DFT results

PtTlPb (F-43m) by RPA on RPBE's orbitals, for r2SCAN+rVV10's lowest face -> RPA surface energy 0.74 J/m2
B5C2N5 (P-1) by hybrid DFT (HSE06) -> calculated minimum vertical gap between the valence and conduction bands 2.16 eV
monoclinic Ba2Sr6Hf2Sn2O14SeS (C2) by DFT (r2SCAN) -> net magnetization 0.00 Bohr magnetons per atom
monoclinic TiP2O7 (P2_1/c) by hybrid DFT (HSE06) -> calculated energy gap 4.79 eV